Task: estimate the PET-OMat-S (machine-learned potential) result for tetragonal LaSbTe in P4/nmm (+0.8% biaxial strain in the (110) plane).
Answer: energy relative to the unstrained cell 1.395 meV/atom and mean in-plane stress, positive in tension 0.872 GPa

Task: estimate the PBE result for CsSn2Cl5 in I4/mcm (-1% biaxial strain in the (001) plane).
Answer: energy relative to the unstrained cell 0.670 meV/atom and mean in-plane stress, positive in tension -0.251 GPa

Task: estimate the PET-MAD-S 1.6 (machine-learned potential) result for InAlSb2 in Cm (-0.75% biaxial strain in the (010) plane).
Answer: energy relative to the unstrained cell 1.125 meV/atom and mean in-plane stress, positive in tension -0.721 GPa

Q: What does RPBE give for orthorhombic CoNi₃Si₈ in Pmmm (+1.12% shear strain between [001] and [100])?
A: The energy relative to the unstrained cell is 0.175 meV/atom and the shear stress is 0.366 GPa.

Task: estimate the LDA result for an isolated sheet of ZnBi₂Te₄ (+3.6% biaxial strain in its plane).
Answer: energy relative to the unstrained cell 17.45 meV/atom and mean in-plane stress, positive in tension 3.204 N/m

Q: What does PBE give for α-silicon nitride (+1% biaxial strain in the (0001) plane)?
A: The energy relative to the unstrained cell is 3.020 meV/atom and the mean in-plane stress, positive in tension is 4.649 GPa.

Task: estimate the MACE-MPA-0+D3(BJ) (machine-learned potential) result for MgHg3Zn2S6 in P3m1 (-2.25% uniaxial strain along [0001], other dimensions held).
Answer: energy relative to the unstrained cell 3.951 meV/atom and uniaxial stress, positive in tension -2.478 GPa

Q: What does PBE give for tetragonal Ba₃HfTi₂O₉ in P4mm (-3% uniaxial strain along [001])?
A: The energy relative to the unstrained cell is 4.956 meV/atom and the uniaxial stress, positive in tension is -5.229 GPa.

Task: estimate the PBEsol result for manganese metagermanate ilmenite (-3.6% uniaxial strain along [0001]).
Answer: energy relative to the unstrained cell 8.215 meV/atom and uniaxial stress, positive in tension -6.864 GPa

Q: What does PBE+D4 give for wurtzite aluminum nitride (-0.75% biaxial strain in the (0001) plane)?
A: The energy relative to the unstrained cell is 1.688 meV/atom and the mean in-plane stress, positive in tension is -3.540 GPa.

Task: estimate the SevenNet-l3i5 (machine-learned potential) result for orthorhombic GeSi₃ in Pmn2₁ (+3% biaxial strain in the (010) plane).
Answer: energy relative to the unstrained cell 18.52 meV/atom and mean in-plane stress, positive in tension 4.511 GPa

Q: What does AM05 give for 2H-copper gallium oxide (+0.8% biaxial strain in the (0001) plane)?
A: The energy relative to the unstrained cell is 1.181 meV/atom and the mean in-plane stress, positive in tension is 2.134 GPa.

Task: estimate the PBE+D3 result for Al2AsP in P3m1 (-1.5% biaxial strain in the (10-10) plane).
Answer: energy relative to the unstrained cell 5.006 meV/atom and mean in-plane stress, positive in tension -2.473 GPa

Task: estimate the r2SCAN result for tetragonal BaAg₂Se₂ in I4/mmm (+2% biaxial strain in the (001) plane).
Answer: energy relative to the unstrained cell 5.103 meV/atom and mean in-plane stress, positive in tension 1.637 GPa

Task: estimate the CHGNet 0.3.0+D3(BJ) (machine-learned potential) result for wurtzite cadmium sulphide in P6₃mc (+1% biaxial strain in the (0001) plane).
Answer: energy relative to the unstrained cell 1.610 meV/atom and mean in-plane stress, positive in tension 0.904 GPa

Task: estimate the PET-OMAD-S (machine-learned potential) result for tetragonal palladium(II) selenide in P4₂/m (+3% biaxial strain in the (001) plane).
Answer: energy relative to the unstrained cell 12.78 meV/atom and mean in-plane stress, positive in tension 3.357 GPa

Task: estimate the CHGNet 0.3.0+D3(BJ) (machine-learned potential) result for tetragonal hafnia (+1% biaxial strain in the (110) plane).
Answer: energy relative to the unstrained cell 2.471 meV/atom and mean in-plane stress, positive in tension 3.670 GPa

Q: What does PET-OMAD-S (machine-learned potential) give for orthorhombic Zr₃TiN₄ in Pmmm (+0.8% biaxial strain in the (010) plane)?
A: The energy relative to the unstrained cell is 2.569 meV/atom and the mean in-plane stress, positive in tension is 4.493 GPa.

Task: estimate the GFN1-xTB (tight binding) result for trigonal Ge₃Si in P3m1 (+6.75% shear strain between [0001] and [11-20]).
Answer: energy relative to the unstrained cell 9.387 meV/atom and shear stress 1.875 GPa

Q: What does PET-OMat-S (machine-learned potential) give for orthorhombic Ti₈CN₇ in Cmmm (+3% biaxial strain in the (001) plane)?
A: The energy relative to the unstrained cell is 28.43 meV/atom and the mean in-plane stress, positive in tension is 14.52 GPa.

Q: What does PBEsol give for trigonal In₅GaN₆ in P3m1 (-1.5% biaxial strain in the (0001) plane)?
A: The energy relative to the unstrained cell is 5.740 meV/atom and the mean in-plane stress, positive in tension is -4.056 GPa.

Q: What does EAM (force field) give for orthorhombic Fe₂CoNi in Pmmm (+2% biaxial strain in the (001) plane)?
A: The energy relative to the unstrained cell is 7.658 meV/atom and the mean in-plane stress, positive in tension is 5.246 GPa.

Task: estimate the PET-MAD-S 1.6 (machine-learned potential) result for cubic Y₃ScCu₄ in Im3̄m (+1.5% biaxial strain in the (001) plane).
Answer: energy relative to the unstrained cell 3.773 meV/atom and mean in-plane stress, positive in tension 1.978 GPa

Q: What does PET-OMat-S (machine-learned potential) give for orthorhombic Nb₈C₅N in Cmmm (-1.5% biaxial strain in the (010) plane)?
A: The energy relative to the unstrained cell is 10.31 meV/atom and the mean in-plane stress, positive in tension is -9.084 GPa.

Task: estimate the PET-MAD-S 1.6 (machine-learned potential) result for orthorhombic Hf₃ZrN₂ in Amm2 (+1.2% uniaxial strain along [001]).
Answer: energy relative to the unstrained cell 2.078 meV/atom and uniaxial stress, positive in tension 3.411 GPa

Task: estimate the LDA result for an isolated sheet of molybdenum diselenide (+2% biaxial strain in its plane).
Answer: energy relative to the unstrained cell 10.77 meV/atom and mean in-plane stress, positive in tension 2.784 N/m

Q: What does GFN1-xTB (tight binding) give for tetragonal Al₃PAs₂ in I4̄m2 (-2.25% uniaxial strain along [100])?
A: The energy relative to the unstrained cell is 3.156 meV/atom and the uniaxial stress, positive in tension is -2.129 GPa.

Task: estimate the MACE-MPA-0 (machine-learned potential) result for tetragonal In₂AlNSb₂ in I4̄m2 (-3% biaxial strain in the (001) plane, other dimensions held).
Answer: energy relative to the unstrained cell 19.50 meV/atom and mean in-plane stress, positive in tension -4.238 GPa

Task: estimate the LDA result for monoclinic MgCdZn₂Te₄ in Cm (+0.75% biaxial strain in the (001) plane).
Answer: energy relative to the unstrained cell 0.684 meV/atom and mean in-plane stress, positive in tension 0.488 GPa

Q: What does PBEsol+D3(BJ) give for Al in Fm-3m (+1% biaxial strain in the (001) plane) (remark: doubtful)?
A: The energy relative to the unstrained cell is 2.254 meV/atom.

Task: estimate the PBE result for rhombohedral TiSn₃S₇Te in R3m (-0.75% biaxial strain in the (0001) plane).
Answer: energy relative to the unstrained cell 0.639 meV/atom and mean in-plane stress, positive in tension -0.493 GPa

Q: What does MACE-MPA-0 (machine-learned potential) give for trigonal SnGe₄Si in P3m1 (-2.25% biaxial strain in the (11-20) plane, other dimensions held)?
A: The energy relative to the unstrained cell is 12.93 meV/atom and the mean in-plane stress, positive in tension is -3.964 GPa.